DFT results

Task: estimate the LDA result for a neutral tungsten-on-molybdenum antisite in ordered W0.5Mo0.5B2 (R3m) (24-atom simulation cell).
Answer: N(E) within ~0.4 eV of E_F 0.276 states/eV per atom

Task: estimate the PBEsol result for a neutral Sn-on-In antisite in Nb6InSn (Pm-3) (32-atom cell) (remark: doubtful).
Answer: N(E) within ~0.4 eV of E_F 1.167 states/eV per atom

Q: What does r²SCAN give for CoMn7La4Ge4 (R3m)?
A: The N(E) within ~0.4 eV of E_F is 0.764 states/eV per atom, the spin polarization around the Fermi energy is 1.75 % and the highest spin magnetic moment among all atomic sites is 2.275 Bohr magnetons.

Q: What does PBE give for Al3GaAs2N2 (Fmm2)?
A: The N(E) within ~0.4 eV of E_F is 0.143 states/eV per atom and the mixing enthalpy with respect to P-4m2 Ga2AsN and P-4m2 Al2AsN is -6.911 meV per atom.

Q: What does PBE give for C14 HfAl2 (P63/mmc)?
A: The N(E) within ~0.4 eV of E_F is 0.344 states/eV per atom.

Task: estimate the PBE result for BiSn (Imm2) (at a (100) biaxial strain of +2.4%).
Answer: N(E) within ~0.4 eV of E_F 0.515 states/eV per atom

Task: estimate the RPBE result for Si (Pm-3m).
Answer: N(E) within ~0.4 eV of E_F 0.471 states/eV per atom

Task: estimate the r²SCAN result for a neutral nickel-site vacancy in NiPdSi2 (P21/m) (32-atom simulation cell).
Answer: N(E) within ~0.4 eV of E_F 0.297 states/eV per atom